Simulation summary

Bi3Hf4Te (#59)
functional: r²SCAN+rVV10
Hf 5d orbital occupancy per atom: 3.1
barycentre of the filled part of the Hf 5d band referenced to the Fermi energy: -1.83 eV
Bi 6s orbital occupancy per atom: 1.7
barycentre of the filled part of the Bi 6s band referenced to the Fermi energy: -10.74 eV
Bi 6p orbital occupancy per atom: 3.4
barycentre of the filled part of the Bi 6p band referenced to the Fermi energy: -2.45 eV

PuAcNa2Se4 (#10)
functional: r²SCAN+rVV10
Ac 6d orbital occupancy per atom: 1.8
Ac 5f orbital occupancy per atom: 0.5
band center ε_5f − E_VBM of occupied Ac states: -2.40 eV
Pu 6d orbital occupancy per atom: 2.0
Pu 5f orbital occupancy per atom: 5.3
band center ε_5f − E_VBM of occupied Pu states: -0.68 eV

AuNbZr6 (#139)
functional: r²SCAN
Zr 4d orbital occupancy per atom: 3.1
barycentre of the filled part of the Zr 4d band referenced to the Fermi energy: -1.30 eV
Nb 4d orbital occupancy per atom: 4.5
barycentre of the filled part of the Nb 4d band referenced to the Fermi energy: -1.15 eV
Au 5d orbital occupancy per atom: 9.5
barycentre of the filled part of the Au 5d band referenced to the Fermi energy: -5.28 eV

Cr2GaCsO8 (#164)
functional: r²SCAN
Cs 5p orbital occupancy per atom: 5.9
band center ε_5p − E_VBM of occupied Cs states: -5.51 eV
Ga 4s orbital occupancy per atom: 0.4
band center ε_4s − E_VBM of occupied Ga states: -6.62 eV
Ga 4p orbital occupancy per atom: 0.7
band center ε_4p − E_VBM of occupied Ga states: -4.59 eV